Computed values

Within RPBE on r²SCAN geometries, vacancy-mediated migration of gallium in AlSc [Pm3̄m, No. 221] (starting from Ga_Sc + V_Sc, lowest-energy pair with Ga moved to the Al site) (remark: not checked against measurements; the host rearranges differently round the pair and the lone vacancy) is found to have a solute–vacancy binding energy (positive = attractive) of 0.32 eV.